First-principles data

crystal & space group & system & theory & remark & result \\
\hline
bare Cu(111) & - & methoxo(methyl)bis(methylcyclopentadienyl)hafnium adsorbed, 1.48 nm² cell & transition-state theory on optB88-vdW//r2SCAN+rVV10 & not checked against measurements & Arrhenius activation energy of molecular desorption (250 °C) 1.02 eV; log10 of the rate constant of molecular desorption in s⁻¹ (150 °C) 5.9; log10 of the rate constant of molecular desorption in s⁻¹ (250 °C) 8.3; log10 of the rate constant of molecular desorption in s⁻¹ (350 °C) 9.8; log10 of the rate constant of molecular desorption in s⁻¹ (450 °C) 10.9 \\
rock salt-type GaN:Er (41.7% of cations) & - & stress-free, one quasi-random Ga28Er20N48 cell & HSE06 on r2SCAN+rVV10 geometries & not checked against measurements; 4f levels left out & highest filled level relative to the wurtzite phase's (aligned at the anions) 0.59 eV; lowest empty level relative to the wurtzite phase's (aligned at the anions) 0.15 eV \\
antipolar Pbca phase of HfO$_2$ with Mg substituted on 3.12% of the cation sites and 1.56% of the O sites vacant for charge compensation & - & stress-free, one quasi-random Hf31MgO63 cell & DFT-PBEsol & not checked against measurements & shortest edge of the pseudocubic cell 4.989 Å; middle edge of the pseudocubic cell 5.057 Å; longest edge of the pseudocubic cell 5.211 Å \\
Ca$_2$ZrO$_4$ & Pbca & - & r2SCAN+rVV10 & this method missed its lab check & calculated band gap 4.47 eV \\
Ir & Fm-3m & Cu_Ir-C_i pair, 108-site supercell, 4.33 Å apart, sharing 1 host neighbour, C beside 6 Ir & DFT (r2SCAN) & - & shortest C-Ir distance 2.03 Å \\
clean (110) surface of tungsten & - & reaction [CH3S]* + MoCl5 → Cl* + [CH3S]MoCl4 at a full inhibitor layer of methanethiol (bound by MeSH → CH3S* + ½ H2; 8.1 per nm²), less one molecule per cell,, 1.48 nm² cell & r2SCAN+rVV10 & not checked against measurements; the reference layer relaxed to a lower form & reaction energy (from the separated reactants to the separated products) -0.45 eV \\
gaseous TeOF2 & - & name: difluorooxotellurium & CCSD(T)//ωB97X-D3(BJ) & - & adiabatic electron affinity 1.92 eV \\
zinc-blende GeSi & - & substitutional Nb on the Si site (Nb$_{\mathrm{Si}}$) & DFT (r2SCAN) & - & Bader charge of the Nb atom (defect charge +1) 1.06 e; Bader charge of the Nb atom (defect charge 0) 0.98 e; Bader charge of the Nb atom (defect charge -1) 0.92 e \\
Cl loss from WCl$_3$(OH)⁺ to give WCl$_2$(OH)⁺ in the gas phase & - & - & ωB97M-V//ωB97X-D3(BJ) & not checked against measurements; a ground state's spin is unsure & dissociation energy at 0 K 3.69 eV \\
amorphous oxide with a metal composition of In:Ga:Zn = 10:1:1 & - & O atom (bonded to 2 In and 2 Zn at 2.02 to 2.20 Å), defect-free, quenched sample 3 & r2SCAN with semicore states & such values missed their lab check; a learned potential made the glass; the sign means little, as η is near 1 & quadrupole coupling C_Q of ¹⁷O 2.44 MHz \\
single Ir atom on a free-standing 1H-MoS$_2$ sheet one layer thick, with one S vacancy on its upper face, stretched 4% biaxially & - & where it lands from above, in a periodic sheet of 80 atoms & HSE06+rVV10 on r2SCAN+rVV10 geometries & - & highest filled level relative to the vacuum (on the atom's side) -6.03 eV; lowest empty level relative to the vacuum (on the atom's side) -5.05 eV \\
gaseous Si(OMe)3(OCH2CF3) & - & name: trimethoxy(2,2,2-trifluoroethoxy)silane & ωB97X-D3(BJ) & - & Hirshfeld charge on the Si atom 0.55 e; Hirshfeld charge on each methoxo ligand -0.13 e; Hirshfeld charge on the 2,2,2-trifluoroethoxo ligand -0.16 e \\
tetragonal P42/nmc Hf$_{0.5}$Zr$_{0.5}$O$_2$ with La and Ta substituting 6.25% and 6.25% of the cations, respectively & - & stress-free, one quasi-random Hf14Zr14La2Ta2O64 cell & r2SCAN+rVV10 & this method missed its lab check & energy relative to the polar Pca21 phase 25.6 meV per formula unit \\
O interstitial in an amorphous In-Ga mixed oxide (In:Ga = 1:2 by moles of metal) & - & at a site where it rests at charge 0 as a peroxide ion, with O bonded to Ga at 1.95 Å, In at 2.36 Å, and O bonded to Ga at 1.91 Å, In at 2.17 Å, Fermi level at the conduction band minimum, against ½O2 & HISS & a learned potential made the glass; not checked against measurements, and a related check on crystals missed; one site in one model & formation energy (charge 0) 1.34 eV \\
aqueous Si-O scission with HF as the etching species (Si(OSiH$_3$)$_3$-OH cluster for SiO$_2$) & - & 3 further explicit waters, etchant at 1 mol/L, associative path & LC-ωPBE-D3(BJ)/SMD//B3LYP-D4 & this method missed its lab check & Gibbs energy of the reactant complex relative to the separated reactants (25 °C) 23.8 kJ/mol; Gibbs energy of the first transition state relative to the separated reactants (Si-F forms and 2 H transfers, 25 °C) 62.8 kJ/mol; Gibbs energy of the first intermediate relative to the separated reactants (adduct, 25 °C) 54.8 kJ/mol; Gibbs energy of the second transition state relative to the separated reactants (2 H transfers, 25 °C) 57.3 kJ/mol; Gibbs energy of the second intermediate relative to the separated reactants (adduct, 25 °C) 31.7 kJ/mol; Gibbs energy of the third transition state relative to the separated reactants (Si-O breaks, 25 °C) 44.8 kJ/mol \\
nitrogen substituting for oxygen in amorphous gallium zinc oxide with Ga:Zn = 1:5 & - & at an O site originally bonded to Ga at 1.80 Å, Zn at 1.89 Å, Zn at 1.98 Å, Fermi level at the conduction band minimum, against ½N2 and ½O2 & hybrid DFT (HSE06) & a learned potential made the glass; not checked against measurements, and a related check on crystals missed; a single hole may be bound too weakly; one site in one model & formation energy (charge 0) 4.48 eV \\
gas-phase reaction LaCl3(NMe3) → LaCl3 + NMe3 & - & - & a collision-limit estimate on CCSD(T)//PBE0-D3(BJ) & not checked against measurements & log10 of an upper bound on the high-pressure rate constant in s⁻¹ (200 °C) 2.4; log10 of an upper bound on the high-pressure rate constant in s⁻¹ (300 °C) 5.2; log10 of an upper bound on the high-pressure rate constant in s⁻¹ (400 °C) 7.3 \\
CH$_2$C(CH$_2$)O* + O* → CH$_2$C(CH)O* + OH* on Ru(10-15) & - & - & rev-vdW-DF2 & - & C-H distance in the transition state (breaking bond) 1.55 Å; H-O distance in the transition state (forming bond) 1.16 Å; magnitude of the transition state's imaginary frequency (rigid slab) 1229 cm-1; net Bader charge on the adsorbate in the transition state -1.42 e; zero-point correction to the forward barrier -0.20 eV \\
the gas-phase dissociation Se(NH2)⁺ → Se + NH2⁺ & - & - & ωB97M-V//ωB97X-D3(BJ) & not checked against measurements; spin-contaminated & dissociation energy at 0 K 5.32 eV \\
polar orthorhombic ZrO$_2$ (space group 29) with cation-site Sr at 3.12% and compensating O vacancies on 1.56% of the O sublattice & - & (001) film at -2% biaxial strain, one quasi-random Zr31SrO63 cell & DFT (r2SCAN) & not checked against measurements & lattice constant a 5.191 Å; lattice constant b 4.976 Å; lattice constant c 5.188 Å \\
amorphous SiO$_2$ functionalized with Si-CH$_3$ at 4.1 groups per nm² & - & etch step (*O)3Si(CH3) + HCl(g) → (*O)2SiCl(CH3) + *OH (HCl breaking the Si-O back bond), at the Si that starts bonded to O at 1.62, O at 1.64, O at 1.67 and C at 1.85 Å, whose 1.62 Å bond breaks, 1.45 nm² cell & HSE06-D3(BJ)//r2SCAN+rVV10 with a CCSD(T) cluster correction & not checked against measurements; one patch of a glass that a learned potential made; one site of one small amorphous model & adsorption energy before reaction (negative if bound) -0.30 eV \\
amorphous Ga$_2$O$_3$ (a-Ga$_2$O$_3$) & - & Ga atom (bonded to 4 O; 3.80 Å from the defect) at an O vacancy holding one H (charge +1; as H on metal; the missing O was bonded to 3 Ga; nearest metals Ga at 1.7 Å, Ga at 2.0 Å, Ga at 2.0 Å, Ga at 2.9 Å and Ga at 3.1 Å) & LAK on r2SCAN geometries & such values missed their lab check; a learned potential made the glass; the sign means little, as η is near 1 & quadrupole coupling C_Q of ⁷¹Ga -2.8 MHz \\
alpha-Al$_2$O$_3$ & - & vacancy on the Al sublattice adjacent to substitutional Si on the Al site (V$_{\mathrm{Al}}$–Si$_{\mathrm{Al}}$), charge -1, spin 1/2, about C1 symmetry, nucleus: Al with 6 O at 1.91 to 1.93 Å, part of the defect, 3.75 Å from the atom with the most spin & hybrid DFT (HSE06) & the isotropic part lacks core polarization & isotropic ²⁷Al hyperfine coupling a -0.36 MHz; axial ²⁷Al hyperfine coupling b (A∥ = a + 2b) 0.35 MHz \\
the reaction TiH(NH)* → TiH* + NH* on N/Ti-terminated TiN(100) & - & - & r2SCAN+rVV10//rev-vdW-DF2 & this method puts whole depositions too far uphill & reaction energy (each species adsorbed separately) 2.30 eV \\
the aqueous conversion of [Cu(NH3)(H2O)2]⁺ (distorted T-shaped, singlet) to [Cu(NH3)(H2O)]⁺ (linear, singlet) & - & balanced by liquid water & ωB97M-V/SMD//B3LYP-D4 with no outer waters & not checked against measurements & standard Gibbs energy change at 25 °C -2.7 kJ/mol \\
indium zinc oxide (amorphous, 1 In per 2 Zn) & - & O atom (bonded to 1 In and 3 Zn; 3.05 Å from the defect) at an O vacancy holding one H (charge +1; as H on metal; the missing O was bonded to 1 In and 3 Zn; nearest metals Zn at 1.6 Å, Zn at 2.3 Å, In at 2.3 Å, Zn at 2.9 Å and Zn at 3.6 Å) & DFT (r2SCAN) & not checked against measurements; a learned potential made the glass; includes a lasting rearrangement of the glass; without the cell's charged background, about 0.2 eV higher per unit of positive charge; with the core hole its sign may differ & initial-state O 1s binding-energy shift (relative to its element's mean in the defect-free film) -0.08 eV; initial-state O 1s binding-energy shift (relative to the same atom without the defect) -0.10 eV \\
cyclo[CH$_2$CHCHCHCHCH](ad) → C$_6$H$_6$(ad) + H(ad) on molybdenum (110) & - & - & rev-vdW-DF2 & - & C-H distance in the transition state (breaking bond) 1.43 Å; magnitude of the transition state's imaginary frequency (rigid slab) 859 cm-1; net Bader charge on the adsorbate in the transition state -1.09 e; zero-point correction to the forward barrier -0.10 eV \\
a free-standing (011) film of 8 cation layers cut from monoclinic (P21/c) HfO2 & - & with 3 NH3 taken up on each face per 37 Å² cell & r2SCAN on r2SCAN+rVV10 geometries & not checked against measurements & surface energy (mean of both faces, relative to the crystal and free NH3 at 0 K) 0.34 J/m²; energy relative to the bulk monoclinic (P21/c) phase and free NH3 at 0 K 97.8 meV per cation; energy change from the bare film (per NH3 taken up, negative if favorable) -1.098 eV \\
gas-phase reaction CH3CH2OH + Si(CH3)(OSiH3)3 → CH4 + Si(OSiH3)3(OCH2CH3) & - & second reactant: a molecular model of a methyl; surface modeled: a low-k organosilicate & transition-state theory with Eckart tunneling on PW6B95-D3(BJ)//ωB97X-D3(BJ) & not checked against measurements & log10 of the rate constant in cm³ molecule⁻¹ s⁻¹ (100 °C, high-pressure limit) -38.8; log10 of the rate constant in cm³ molecule⁻¹ s⁻¹ (200 °C, high-pressure limit) -34.0; log10 of the rate constant in cm³ molecule⁻¹ s⁻¹ (300 °C, high-pressure limit) -30.9; log10 of the rate constant in cm³ molecule⁻¹ s⁻¹ (400 °C, high-pressure limit) -28.6 \\
gas-phase dissociative electron attachment e⁻ + BMe2(NCO) → BMe(NCO) + CH3⁻ & - & - & PBE0-D3(BJ)//ωB97X-D3(BJ) & not checked against measurements & thermochemical threshold energy at 0 K 4.32 eV \\
low-density a-InGaZnO$_4$ (ρ = 4.75 g/cm³) & - & O atom (bonded to 2 In and 1 Ga at 1.93 to 2.10 Å), defect-free, quenched sample 3 & r2SCAN with semicore states & such values missed their lab check; a learned potential made the glass & quadrupole coupling C_Q of ¹⁷O 5.48 MHz \\
interstitial O in amorphous In-Zn oxide (In:Zn = 1:3) & - & mean over sites & HISS & a learned potential made the glass; not checked against measurements, and a related check on crystals missed & transition level below conduction band (0/-2) 0.97 eV; transition level above valence band (0/-2) 1.97 eV \\